SnCu5Pt6 (Immm, No. 71)
functional: r2SCAN
absorption cross section per unit volume of a small sphere in water from 400 to 700 nm: 16 μm²/μm³
absorption cross section per unit volume of a small sphere in water from 700 to 1350 nm: 5.5 μm²/μm³